Calculated properties

| Formula | System | Method | Remark | Result |
|---|---|---|---|---|
| reaction Ru(chd)(CO)3* + O* → Ru(CO)3* + cyclo[CH(O)CH2CH2CHCHCH]* on Ru(10-15) | chd: 1,3-cyclohexadiene | rev-vdW-DF2 | this method puts whole depositions too far uphill | ΔrE for separately adsorbed species -0.01 eV |
| the reaction SiCl2OC(CH3)(CHC(CH3)(O))* → SiClOC(CH3)(CHC(CH3)(O))* + Cl* on Sc/Si-terminated ScSi(010) (axes c < a < b) | - | RPBE//rev-vdW-DF2 | not checked against measurements | ΔrE for separately adsorbed species -1.14 eV |
| decomposition of chemisorbed or physisorbed Hf(NH2)F to surface-bound Hf(NH)F and H on Hf/N-terminated HfN(100) | - | r2SCAN+rVV10//rev-vdW-DF2 | this method puts whole depositions too far uphill | ΔrE for separately adsorbed species -0.53 eV |
| Si0.5Ge0.5(100)-(2×1) with its dimer atoms each bearing one F | etch step (*Ge)(*GeF)(*Si)SiF + F(g) → (*GeF)(*Si)SiF2 + *Ge• (F• breaking the Si-Ge back bond, from the Si side), 1.22 nm² cell, Si site starting with bonds of 1.59 Å to F, 2.36 Å to another Si, and 2.39 and 2.47 Å to Ge | rev-vdW-DF2//r2SCAN+rVV10 | not checked against measurements; its electronic state is in doubt; one random arrangement of the alloy | reaction energy with the separated reactants as the zero of energy -4.03 eV |
| bare (11-20) face of 4H-SiC | etch step XeF2(g) → F (on 1 Si) + XeF (on 1 C) (XeF2 breaking its Xe-F bond), A = 1.07 nm² per surface cell | rev-vdW-DF2//r2SCAN+rVV10 | not checked against measurements | reaction energy with the separated reactants as the zero of energy -3.90 eV |
| clean (110) surface of W | reaction Co(C5H5)(CO)* → Co(C5H5)* + CO* (further dissociation; following CoCp(CO)2 → Co(C5H5)(CO)* + CO*; the grafted Co is bonded to four W of the surface), lateral cell area of 1.13 nm² | RPBE//r2SCAN+rVV10 | not checked against measurements; its electronic state is in doubt | reaction energy 0.43 eV; ΔEr (product at best site found) -0.08 eV |
| loss of one H from BHOC(CH3)(CHC(CH3)(O))* to form BOC(CH3)(CHC(CH3)(O))* and H* on iridium (100) | - | RPBE//rev-vdW-DF2 | not checked against measurements | ΔrE for separately adsorbed species -1.06 eV |
| splitting of surface-bound SiBrCl into surface-bound SiCl and one bromine adatom on the molybdenum/silicon-terminated (110) face of tetragonal MoSi2 | - | r2SCAN+rVV10//rev-vdW-DF2 | not checked against measurements | ΔrE for separately adsorbed species -0.30 eV |
| surface reaction CH3CH(ads) + O(ads) → CH3C(ads) + OH(ads) on Rh(100) | - | rev-vdW-DF2 | not checked against measurements | ΔrE for separately adsorbed species -0.84 eV |
| reaction Al(CH3CH(CH2)CH3)3* + Ni(tmeda)Cl2* → Al(CH3CH(CH2)CH3)3Cl* + Ni(tmeda)Cl* on Al-terminated Ni2Al3(10-11) | tmeda: tetramethylethylenediamine | r2SCAN+rVV10//rev-vdW-DF2 | this method puts whole depositions too far uphill | ΔrE for separately adsorbed species -0.40 eV |
| the reaction HCl* → Cl* + H* on Mo(321) precovered with 7.2 Cl per nm² | 1.11 nm² cell | rev-vdW-DF2 | not checked against measurements | ΔrE for separately adsorbed species -2.06 eV |
| the reaction SiH3F* → SiH2F* + H* on Si-terminated ZrSi2(021) (axes c < a < b) | - | RPBE//rev-vdW-DF2 | not checked against measurements | ΔrE for separately adsorbed species -1.02 eV |
| reaction Ta(cyclo[CCHCHCHCH])(CO)4* → Ta(CO)4* + cyclo[CCHCHCHCH]* on N-terminated ε-TaN(10-11) | - | optB88-vdW//rev-vdW-DF2 | this method puts whole depositions too far uphill; an adsorbate's ring lies on the surface, and has nearly left its metal | ΔrE for separately adsorbed species -1.34 eV |
| splitting of chemisorbed MoOBr3 into adsorbed MoOBr2 and a bromine adatom on Si-terminated Mo5Si3(110) | - | optB88-vdW//rev-vdW-DF2 | this method puts whole depositions too far uphill | ΔrE for separately adsorbed species -0.85 eV |
| CaMgSi2O6 glass | reaction Mg-O + HF → Mg-F + H-O of one molecule with one Mg-O bond, lowest obtained in a survey of bonds of the same type | r2SCAN+rVV10 | this method missed its lab check on reaction energies; a learned potential made the glass; the search is unsure in glasses with a metal; the attacked bond doesn't fully break | E(product) − E(empty glass) − E(free molecule) -1.90 eV |
| AlHCl* → AlCl* + H*, Al/Cu-terminated η2-CuAl(001), axes b < c < a | - | optB88-vdW//rev-vdW-DF2 | this method puts whole depositions too far uphill | ΔrE for separately adsorbed species 0.16 eV |